With r²SCAN+U, we obtain for K₂Cu₃P₄O₁₂F₄ (space group P2₁/c) an energy above hull of 0.0 meV/atom and a density of 3.43 g/cm³.

Calculations on CuO (space group I4/m) with r²SCAN+U yield a field gradient Vzz (Cu) of -9.69 ×10²¹ V/m², a field gradient's asymmetry (Cu) of 0.16, a quadrupole coupling size (Cu) of 51.5 MHz, a highest NQR line (Cu) of 25.9 MHz, a field gradient Vzz (O) of 2.36 ×10²¹ V/m² and a field gradient's asymmetry (O) of 0.26.

With r²SCAN, we obtain for Ce₄S₃Cl (space group Cmmm) a nearest neighbours (Ce–S) of 2.82 Å and a nearest neighbours (Ce–Cl) of 2.98 Å.

With r²SCAN, we obtain for LiSr₂PtN₂ (space group Pmmm) a states at the Fermi level per eV per atom of its element (Sr 4d) of 0.081, a states at the Fermi level per eV per atom of its element (Pt 5d) of 0.33 and a states at the Fermi level per eV per atom of its element (N 2p) of 0.17.

Calculations on SrMgAgGa₂ (space group Imm2) with r²SCAN yield a quadrupole coupling size (Mg) of 2.54 MHz, a highest NQR line (Mg) of 0.730 MHz, a field gradient Vzz (Ag) of 7.03 ×10²¹ V/m² and a field gradient's asymmetry (Ag) of 0.42.

With r²SCAN shifted to the HSE06 gap, we obtain for PtS (space group P4₂/m) a refractive index at long wavelengths of 3.62, an electronic permittivity of 13.1, a refractive index at 589 nm of 4.36, a birefringence at long wavelengths of 0.085, a birefringence at 589 nm of 0.423 and an onset of direct absorption at 1 per μm of 1.62 eV.

With r²SCAN, we obtain for SrBiO₃ (space group R3) an electrons per atom (filled shells, Bi 6s) of 1.4, a band centre from the valence band top (filled shells, Bi 6s) of -8.77 eV, an electrons per atom (filled shells, Bi 6p) of 1.2, a band centre from the valence band top (filled shells, Bi 6p) of -3.83 eV, an electrons per atom (filled shells, O 2p) of 5.1 and a band centre from the valence band top (filled shells, O 2p) of -2.22 eV.

With r²SCAN+U, we obtain for Ni₃(PO₄)(P₂O₇) (space group P2₁/c) an energy above hull of 69 meV/atom and a density of 3.78 g/cm³.

With r²SCAN, we obtain for YScNiRu (space group F4̄3m) a wavelength (dip in reflectance) of 480 nm and a reflectance (dip in reflectance) of 40 %.

With r²SCAN, we obtain for YNp5P6 (space group C2/m) a states at the Fermi level per eV per atom of its element (Y 4d) of 0.21, a states at the Fermi level per eV per atom of its element (Np 6d) of 0.18, a states at the Fermi level per eV per atom of its element (Np 5f) of 0.26 and a states at the Fermi level per eV per atom of its element (P 3p) of 0.053.

Calculations on Sc₂IrPd₃Sn₄ (space group P4̄m2) with r²SCAN yield a formation energy of -0.49 eV/atom.

With r²SCAN, we obtain for MgPd₂Au₅ (space group Pbam) a states at the Fermi level of 0.22 per eV per atom.

Calculations on AuSO₄ (space group Pbca) with r²SCAN+rVV10 shifted to the HSE06 gap yield a refractive index at long wavelengths of 2.08, an electronic permittivity of 4.31, a refractive index at 589 nm of 2.25, a birefringence at long wavelengths of 0.359, a birefringence at 589 nm of 0.548 and a Abbe number of 6.2.

With r²SCAN, we obtain for CuAgAl (space group P2₁/m) a unscreened plasma energy of free electrons of 7.52 eV, a least unscreened plasma energy over polarisations of 6.86 eV, a lowest plasmon of 13.03 eV, a plasmonic quality −ε1/ε2 at 633 nm of 0.57, a sunlight absorbed by an opaque piece of 29 % and a daylight through a 10 nm film of 33 %.

With r²SCAN+rVV10, we obtain for C₆H₄N₃Cl (space group P1̄) a hole mass (at 17° from [11−1]) of 2.7 m_e, a hole mass (at 18° from b) of 4.2 m_e and a hole mass (at 11° from [1−11]) of 21 m_e.

With r²SCAN, we obtain for Y₃Pd₄Zn₂ (space group C2/m) a plasma frequency of 3.90 eV, a rms Fermi velocity of 4.59 ×10⁵ m/s, a resistivity times mean free path of 15.8 ×10⁻¹⁶ Ω m², a lowest plasma frequency of 3.23 eV, a highest plasma frequency of 4.51 eV and a resistivity times mean free path along best axis of 12.1 ×10⁻¹⁶ Ω m².